First-principles data

Q: What does r2SCAN give for CuI in F-43m (in shear on (111) along [1-10], other stresses relaxed)?
A: The initial shear modulus is 11.5 GPa.